Computed values

When rhombohedral MgCdHg3S5(11-20) [R3m] (film 8.3 angstroms in thickness) is calculated with PBEsol+D3, the calculated minimum direct band gap is 1.486 eV.
We ran MACE-MPA-0 (machine-learned potential) on the (10-10) surface of YAu2In [P63/mmc] (12.2 Å film) and found that its surface energy γ is 1.1 J/m².
When a neutral Au interstitial in ScAuO3 [Cmmm] (30-atom cell, from the pure elements) is calculated with LDA (remark: doubtful: it includes the strain energy of another functional's geometry), the ΔEf is 3.0 eV.
We ran r2SCAN on monoclinic Ti2WCu4Al(010) [P21/m] (film 5.0 angstroms in thickness) and found that its surface energy γ is 2.1 J/m².
When tetragonal B2NP(100) [P-4m2] (film 13.0 angstroms in thickness) is calculated with PET-OMat-S (machine-learned potential), the surface energy γ is 1.0 J/m².
When Ti2Sn [P63/mmc] is calculated with r2SCAN (remark: doubtful: the cells may be in different spin or electronic states, so their differences needn't come from the stated change), the DOS near EF (about ±0.4 eV) is 0.744 states/eV per atom.
We ran PET-MAD-S 1.6 (machine-learned potential) on Al4AsPSb2 [P2/m] and found that its alloy formation enthalpy from the R-3m parent compounds Al2AsSb and Al2PSb is 5.180 meV atom⁻¹.
When orthorhombic PtGeS(100) [Pca21] (film 5.9 angstroms in thickness) is calculated with N12-SX, the calculated band gap is 1.8 eV.
We ran HSE06 on an aluminum substitutional on nickel (14-fold site) in hexagonal Ni2Ge [P63/mmc] (with 8.33% aluminum) and found that its DOS near EF (about ±0.4 eV) is 0.295 states/eV per atom.
We ran HSE06 on Sr5Ta2Sb2O15 [P3m1] and found that its E_form is -2.7 eV per atom.
We ran HSE06 on orthorhombic Hf4Cu4Sn2Si2As3P [Fmm2] and found that its calculated band gap is 0.0 eV.
When a cadmium substitutional on gallium (next to 1 As and 3 P) in hexagonal Ga3P2As [P63mc] (1 out of 24) is calculated with TASK (remark: doubtful: the moment doesn't fit the electron count, so bands are partly filled on this k-mesh), the total magnetic moment per cell is 0.553 μ_B and the maximum site-projected spin moment is 0.054 μ_B.
When ThSi2-type YSi2 [I41/amd] is calculated with r2SCAN-L, the calculated band gap is 0.0 eV. Experiment gives YSi2 (phase not stated) a band gap of 0 eV (metallic, no gap).
When a neutral As interstitial in Al2PAs [P3m1] (64-atom cell) is calculated with HSE06, the calculated energy gap between occupied and unoccupied states is 0.000 eV.
We ran SCAN+rVV10 on a silicon substitutional on phosphorus in a sheet of MgPSe3 (with 25% silicon) (remark: doubtful) and found that its vacuum work function is 6.5 eV.
We ran PBEsol on the (100) surface of BaNi2Ga2 [I4/mmm] (6.2 Å film) and found that its vacuum work function is 3.5 eV.